We ran optB88-vdW on the tetragonal BaIrPtGa₂(100) surface (P4/nmm) (4.4 Å thick) and found that its calculated VBM–CBM gap is 0.00 eV.

We ran PBEsol+DMFT on the cubic RhNi₃(111) surface (Pm-3m) (8.2 Å thick) and found that its calculated VBM–CBM gap is 0.00 eV.

When cubic CoPt₇ (Fm-3m) is calculated with PBEsol+DMFT, the calculated VBM–CBM gap is 0.00 eV.

We ran r²SCAN on the (100) surface of CuIn (I4/m) (9.4 Å film) and found that its calculated VBM–CBM gap is 0.00 eV.

We ran r²SCAN on the (010) surface of NiAuSn4 (P21/c) (12.7 Å film) and found that its calculated VBM–CBM gap is 0.00 eV.

When W2CoNi (C2/m) is calculated with HSE, the calculated VBM–CBM gap is 0.00 eV.

We ran HSE on Ag4Cd2SiGeS4Se4 (Amm2) and found that its calculated VBM–CBM gap is 1.36 eV.

We ran r²SCAN on a (110) film of RuIr₈ (≈12-Å-thick layer, film plane {100} in the underlying cubic frame, outermost Ir exchanged for Au) and found that its calculated VBM–CBM gap is 0.00 eV.